monoclinic LiTiOF (space group Pc, No. 7)
functional: r2SCAN
net magnetization: 0.00 μB per atom